Simulation summary

gas-phase dissociation In(O)Me⁺ → InO⁺ (as loosely held pieces) + CH3 by ωB97M-V//ωB97X-D3(BJ) (remark: not checked against measurements) → E_diss at 0 K 2.66 eV
fcc Rh Σ11 (113)[11̄0] symmetric tilt grain boundary containing Mo solute, Rh-site substitution at the site of greatest compression, GB area per solute 0.84 nm² by r2SCAN (remark: this method missed its lab check) → segregation energy relative to a substitutional site in bulk Rh (negative = favorable segregation) 0.03 eV